DFT results

crystal; symmetry; system; method; remark; result
V2WRu; Fm-3m; under 3 GPa pressure; LDA; -; frequency of the lowest Γ-point optical mode (negative values denote imaginary frequencies) 210.4 cm^-1
Ge5Sn; P-3m1; -; r²SCAN; "metallic, and in good metals electrons carry most of the heat; the lattice part leaves out scattering by electrons, so may be too high"; "frequency of the lowest Γ-point optical mode (negative values denote imaginary frequencies) 36.14 cm^-1; average lattice thermal conductivity at 300 K 25.32 W/m-K; basal-plane (⊥ c) lattice thermal conductivity at T = 300 K 29.76 W/m-K; lattice thermal conductivity (κxx + κyy + κzz)/3 at 300 K with one isotope per element 27.99 W/m-K"
Ga2B4As3Sb3; P3m1; -1% biaxial strain in the (0001) plane; PET-OMat-S (machine-learned potential); -; frequency of the lowest Γ-point optical mode (negative values denote imaginary frequencies) 43.40 cm^-1
Mg2BeO3; Cc; -; HSE; -; frequency of the lowest Γ-point optical mode (negative values denote imaginary frequencies) 159.7 cm^-1